Relaxed structures from a DFT study of the gas-phase protolysis WO(OH)Cl3 + H2O → WO(OH)2Cl2 + HCl

They can include metastable forms and fragments. Learned potentials proposed many of the starting structures.

The reactants' complex (3 Cl, 3 H, 3 O and 1 W atoms, singlet), relaxed in ωB97X-D3(BJ):
10
pbc="F F F"
W -0.188 -0.238 0.877
Cl -1.923 -1.46 -0.074
Cl -1.563 1.616 0.6
Cl 1.19 -1.989 0.214
O 1.296 0.885 0.984
H 1.687 1.269 0.187
O -0.407 -0.578 2.492
O 0.196 0.309 -1.482
H -0.614 0.708 -1.833
H 0.326 -0.522 -1.964
